DFT results

According to DFT-r2SCAN, trigonal Ru3TiCN3 (P3m1) (at the lattice parameters of TiNb3CN3) has a mean distance to the nearest neighbour of 2.013 Å and a mean distance from the Ru site to its 6 nearest neighbours of 2.254 Å.
At the rev-vdW-DF2 level, monoclinic MoW3Se4Te4 (Pm) (+1.5% (001) biaxial strain) shows a volume of 24.4 Å³ per atom.
At the DFT-r2SCAN level, TaCoNiAl (F-43m) (remark: doubtful: a missing or small moment may come from starting with too little spin, or none) shows an energy of formation of -0.39 eV per atom.
According to DFT-HSE06, tetragonal RbCsF4 (I41/amd) (remark: doubtful: it includes the strain energy of another functional's geometry) has an energy relative to the Cmmm order of -51.39 meV/atom.
According to DFT-PBEsol, tetragonal W5Ti4Al (P4/mmm) has a volume of 15.4 Å³ per atom.
According to PET-OMat-S (machine-learned potential), trigonal GaInPt4Y2 (P-3m1) has a lowest optical phonon at the zone centre (negative if imaginary) of 54.97 cm⁻¹.
At the DFT-PBEsol level, AlWTiHf2N5 (Imm2) (on the lattice of CrWTiHf2N5) shows a density of states within about 0.2 eV of the Fermi level of 0.399 states/eV per atom.
At the PBEsol+DMFT level, tetragonal Ga2AuRh4Fe (P4/mmm) (-3% (001) biaxial strain) shows a calculated band gap of 0.00 eV.
According to DFT-HSE06, SrB2MnO6 (R-3) (spins 120° spiral) has a calculated band gap of 3.86 eV.
At the BLYP level, hexagonal La2Te2HF (P-6m2) shows a volume of 25.4 Å³ per atom.
According to SevenNet-0 (machine-learned potential), tetragonal Sb2AsBi (I-42d) has an energy of formation of 0.08 eV per atom.
According to DFT-PBEsol, rhombohedral HfAl2MgO6 (R3) has an energy of formation of -3.18 eV per atom.